[r2SCAN] β-tin nitride (P6₃/m), P63 starting geometry: total energy with respect to the P63/m structure = -0.03 meV/atom